DFT results

With ωB97M-V/SMD//B3LYP-D4 with no outer waters, we obtain for aqueous-phase [SrBr(H<sub>2</sub>O)<sub>6</sub>]+ (pentagonal bipyramidal, S = 0) an IAO charge on Sr of 1.77 e, an IAO charge on the Br ligand of -0.92 e, an average net charge per water ligand from IAO population analysis of 0.03 e and a net atomic charge of the most positive H from IAO population analysis of 0.427 e.